[RPBE] LuCrO3 (Pnma), compare: elements: RPBE band gap = 1.60 eV
[RPBE] VO (Pmmn, No. 59), compare: mixture: RPBE band gap = 0.68 eV